We ran DFT-HSE06 on H1 O6 Pr1 Se2 (No. 29) (remark: 4f levels left out) and found that its calculated VBM–CBM gap is 5.17 eV.
We ran DFT-r2SCAN on B6 Mo1 Ti2 (No. 191) and found that its calculated VBM–CBM gap is 0.00 eV.
When Ca3 Cs2 O16 S4 (No. 14) is calculated with DFT-HSE06, the calculated VBM–CBM gap is 7.21 eV.
We ran DFT-HSE06 on Tl2Zn2CrSe4 (C2/m) and found that its calculated VBM–CBM gap is 1.60 eV.
When Ni1 S1 Sn1 (No. 198) is calculated with DFT-r2SCAN, the calculated VBM–CBM gap is 0.00 eV.
When Ag1 As2 Ba1 Mn1 (No. 119) is calculated with DFT-HSE06, the calculated VBM–CBM gap is 0.00 eV.
When Au1 Br8 Mn2 (No. 12) is calculated with r²SCAN+U+rVV10, the calculated VBM–CBM gap is 0.00 eV.
When Bi1 Cl6 H1 K2 (No. 1) is calculated with r²SCAN+rVV10, the calculated VBM–CBM gap is 4.24 eV.
We ran r²SCAN+U on PbInMoF6 (P-31c) and found that its calculated VBM–CBM gap is 2.92 eV.
When Ca1 Cu6 Ge2 (No. 123) is calculated with DFT-HSE06, the calculated VBM–CBM gap is 0.00 eV.
We ran DFT-r2SCAN on Au2 Mg1 Nb1 (No. 123) and found that its calculated VBM–CBM gap is 0.00 eV.
We ran DFT-r2SCAN on Ba2 Ni5 Zn12 (No. 166) and found that its calculated VBM–CBM gap is 0.00 eV.
When K3La2CeO6 (C2/m) is calculated with DFT-HSE06, the calculated VBM–CBM gap is 2.73 eV.
We ran DFT-HSE06 on Ba1 Na1 O6 Tb1 W1 (No. 216) (remark: 4f levels left out) and found that its calculated VBM–CBM gap is 3.91 eV.
When Cr1 Mo1 O4 (No. 109) is calculated with DFT-HSE06, the calculated VBM–CBM gap is 1.61 eV.
When SrCaMn(PO4)2 (P-1) is calculated with DFT-HSE06, the calculated VBM–CBM gap is 5.53 eV.
We ran DFT-HSE06 on Cs1 Ga1 O8 S2 (No. 147) and found that its calculated VBM–CBM gap is 7.04 eV.
When Ag1 Bi3 O6 (No. 14) is calculated with DFT-HSE06, the calculated VBM–CBM gap is 2.24 eV.
When chalcopyrite-type LiPN$_2$ is calculated with DFT-HSE06, the calculated VBM–CBM gap is 5.14 eV.
We ran DFT-r2SCAN on Fe12 Nd2 P7 (No. 174) (remark: 4f levels left out) and found that its calculated VBM–CBM gap is 0.00 eV.
We ran DFT-HSE06 on Ba1 Se2 Zn1 (No. 84) and found that its calculated VBM–CBM gap is 2.86 eV.
We ran DFT-r2SCAN on Hf7 Zr3 (No. 71) and found that its calculated VBM–CBM gap is 0.00 eV.
We ran DFT-HSE06 on Ag3 Br2 Cl6 In1 (No. 12) and found that its calculated VBM–CBM gap is 0.49 eV.
We ran DFT-HSE06 on Cu2 F6 In1 (No. 58) and found that its calculated VBM–CBM gap is 0.51 eV.